Ni₅Pt(110) surface (space group P4/mmm, tetragonal), 10.9 Å thick | HSE06 | magnetic moment per atom: 0.81 Bohr magnetons per atom